Calculations on Cl substituting for Se in CdInAlSe4 (I-4) (1 in 20) with DFT (r2SCAN) (remark: doubtful: the moment doesn't fit the electron count, so bands are partly filled on this k-mesh) yield a total magnetization of the cell of 0.750 μB and a highest spin magnetic moment among all atomic sites of 0.204 μB.
Calculations on La incorporated on the Ba sublattice in hexagonal BaPt3Cu2 (P6/mmm, #191) (substituted fraction x = 1/6) with PET-OMAD-S (machine-learned potential) yield a substitution energy of -1.06 eV.
Calculations on tetragonal Ti4Co(100) (I4/m, #87) (10.5 Å thick) with DFT (PBEsol) yield a vacuum work function of 3.70 eV.
With DFT (r2SCAN), we obtain for orthorhombic SiSn(001) (Pnnm, #58) (10.6 Å thick hydrogen-passivated film) an electron affinity χ of 3.40 eV.
With DFT (PBEsol), we obtain for the (100) surface of LaIr2Ga2 (P4/nmm) (4.3 Å film) a vacuum work function of 3.70 eV.
With DFT (r2SCAN), we obtain for PdGeS (Pca21) a lattice constant a of 5.907 Å, a b-axis length of 5.969 Å, a lattice parameter c of 5.873 Å, a crystallographic density D_x of 6.772 g/cc, a mean NN distance of 2.359 Å and a mean interatomic distance between sulfur and its 4 nearest neighbouring atoms of 2.438 Å.
Calculations on rhombohedral YBiO3(0001) (R-3, #148) (9.8 Å thick) with hybrid DFT (HSE06) yield an electron affinity χ of 3.04 eV.
With PET-OMat-S (machine-learned potential), we obtain for orthorhombic ZrMnZn2Cu2 (Imm2, #44) a compression modulus of 105 GPa.